Simulation summary

Task: estimate the r2SCAN+rVV10 on rescaled r2SCAN geometries result for the N–vacancy complex in Mo in Im$\bar{3}$m, no. 229 (vacancy creation plus N insertion from a N$_2$ gas reservoir, N–Mo coordination number 5) (remark: not checked against measurements).
Answer: heat of solution without zero-point correction 1.64 eV and solution energy E$_{sol}$ with r²SCAN ZPE 1.66 eV